DFT results

Within r2SCAN, a neutral vacancy on the lanthanum sublattice (14-fold site) in La5Pd2Ga in Fmmm, #69 (32 atoms/cell) is found to have a N(E) within ~0.4 eV of EF of 1.025 states/eV per atom.
TiTa2Nb2C4 in Cm, #8 was studied in rev-vdW-DF2, where its N(E) within ~0.4 eV of EF equals 0.421 states/eV per atom.
A neutral vacancy on the germanium sublattice (site 7 of 8) in Ge8SiC in Imm2, #44 (50 atoms/cell) was studied in PBEsol, where its N(E) within ~0.4 eV of EF equals 0.142 states/eV per atom.
Within rMS-RPBEl, TiSb4 in Cmmm, #65 is found to have a N(E) within ~0.4 eV of EF of 0.717 states/eV per atom.
A neutral vacancy on the hafnium sublattice in HfNbNiSi2 in C2/m, #12 (30 atoms/cell) was studied in r2SCAN+SOC, where its N(E) within ~0.4 eV of EF equals 0.474 states/eV per atom.
A neutral vacancy on the palladium sublattice (site 3 of 3) in PtPd5 in C2/m, #12 (36 atoms/cell) was studied in PBEsol, where its N(E) within ~0.4 eV of EF equals 1.651 states/eV per atom.
Within HSEsol, silicon-site chromium in A15 Nb3Si in Pm-3n, #223 (1 in every 8 substituted) is found to have a N(E) within ~0.4 eV of EF of 0.751 states/eV per atom.
Within HSE06, a neutral vacancy on the niobium sublattice (site 2 of 3) in Nb10Ge7 in P-31m, #162 (34 atoms/cell) is found to have a N(E) within ~0.4 eV of EF of 0.425 states/eV per atom.
Within LDA, CrPt2Al in P4/mmm is found to have a N(E) within ~0.4 eV of EF of 0.663 states/eV per atom, a near-EF spin polarization of 43.65 % and a largest on-site spin moment of 3.062 μB.
Niobium-site titanium in A15 Nb3Sn in Pm-3n, #223 (1 in every 24 substituted) was studied in r2SCAN (remark: doubtful: the cells may differ in a second way, such as a distortion that only some of them made, so their differences needn't come from the stated change), where its N(E) within ~0.4 eV of EF equals 1.103 states/eV per atom.
Within vdW-DF-cx, LaIrCoP2 in I-4m2, #119 is found to have a N(E) within ~0.4 eV of EF of 0.682 states/eV per atom.
Nickel-site platinum in SrNiCuZn in R3m, #160 (1 in every 8 substituted) was studied in MVS, where its N(E) within ~0.4 eV of EF equals 0.476 states/eV per atom.
Within r2SCAN, titanium-site tantalum in ScHfTi2Sb2 in I4mm, #107 (1 in every 10 substituted) is found to have a N(E) within ~0.4 eV of EF of 0.739 states/eV per atom.
Within HSE06, hydrogen-site oxygen (1-fold site) in Ca4Rh3H12 in Im-3m, #229 (1 in every 24 substituted) is found to have a N(E) within ~0.4 eV of EF of 0.076 states/eV per atom.
Within AM05, a neutral vacancy on the tantalum sublattice (next to 14 Ta) in a sheet of Ta5Se2 (28 atoms/cell) is found to have a N(E) within ~0.4 eV of EF of 0.735 states/eV per atom.
Zr4Co7Ge6 in Im-3m, #229 was studied in HISS, where its N(E) within ~0.4 eV of EF equals 0.456 states/eV per atom.
Germanium-site gallium (8-fold site) in PdNiGe2 in P21/m, #11 (12.5% Ga-doped) was studied in HSE06, where its N(E) within ~0.4 eV of EF equals 0.235 states/eV per atom.
Within PBEsol, RhCoRu2Ni2 in Cm, #8 (remark: doubtful: it relaxed to a cell whose proportions differ from the given one's by over 8%) is found to have a N(E) within ~0.4 eV of EF of 1.436 states/eV per atom, a near-EF spin polarization of -7.22 %, a largest on-site spin moment of 1.363 μB and an E_mix (ref. RhCo3Ni2 and RhRu3Ni2, both Amm2) of 25.61 meV per atom.
Within MGGAC, Ta2InSe2S2 in Cm, #8 is found to have a N(E) within ~0.4 eV of EF of 0.374 states/eV per atom.
Gold-site nickel in purple plague (AuAl2) in Fm-3m, #225 (1 in every 8 substituted) was studied in SOGGA11, where its N(E) within ~0.4 eV of EF equals 0.323 states/eV per atom.
A neutral vacancy on the gold sublattice in Pd9Au2Ag in P4/mmm, #123 (24 atoms/cell) was studied in HSE06, where its N(E) within ~0.4 eV of EF equals 0.758 states/eV per atom.
Within r2SCAN, a neutral vacancy on the palladium sublattice (site 3 of 3) in La2Pd4As3P in P-4m2, #115 (40 atoms/cell) is found to have a N(E) within ~0.4 eV of EF of 0.408 states/eV per atom.
Within PBEsol, a neutral titanium-on-niobium antisite in Ti2NbAl3 in Cmmm, #65 (36 atoms/cell) is found to have a N(E) within ~0.4 eV of EF of 0.735 states/eV per atom.
L12 VIr3 was studied in r2SCAN, where its N(E) within ~0.4 eV of EF equals 0.567 states/eV per atom.
Within AM05, Hf substituting for Na (next to 8 Na) in Na5Li3 in Im-3m (1 in 20) is found to have a N(E) within ~0.4 eV of EF of 0.585 states/eV per atom.
Within LDA, tin-site lead in Nb6IrSn in Pm-3, #200 (1 in every 4 substituted) is found to have a N(E) within ~0.4 eV of EF of 1.060 states/eV per atom.
Within LDA, RhMn3Te8 in R-3m, #166 is found to have a N(E) within ~0.4 eV of EF of 0.661 states/eV per atom, a near-EF spin polarization of -17.21 % and a largest on-site spin moment of 2.908 μB.
Titanium-site tantalum in ScTi2Fe3 in P4/mmm, #123 (1 in every 8 substituted) was studied in r2SCAN+rVV10, where its N(E) within ~0.4 eV of EF equals 0.490 states/eV per atom.
Within LDA, InCuGa2O4 in C2/m is found to have a N(E) within ~0.4 eV of EF of 0.113 states/eV per atom.
Niobium-site zirconium in NbWCo4 in P-3m1, #164 (1 in every 6 substituted) was studied in PBEsol, where its N(E) within ~0.4 eV of EF equals 1.494 states/eV per atom.
Mg3Hf2ZrNi3 in Amm2, #38 was studied in HSE06, where its N(E) within ~0.4 eV of EF equals 0.638 states/eV per atom and its E_mix (ref. MgZrNi and MgHfNi, both P-62m) equals -0.239 meV per atom.
A neutral vacancy on the vanadium sublattice in V2MoRu in P4/mmm, #123 (32 atoms/cell) was studied in PBEsol, where its N(E) within ~0.4 eV of EF equals 0.689 states/eV per atom.